first TS of the aqueous Si(OSiH3)2(OH)-OSiH3 + H3PO4 reaction (Si-O bond breaking, cluster model of SiO2), 3 further explicit waters, etchant at 1 mol/L, associative path; at this point: Si-O forms and 2 H transfers by ωB97M-V/SMD//B3LYP-D4 → Wiberg bond order (WBO) of the silicon–oxygen bond to the leaving group 0.46, intrinsic atomic orbital partial charge on the central silicon atom 1.87 e, IAO atomic charge on the departing O atom -0.91 e, WBI(Si–O, forming) 0.43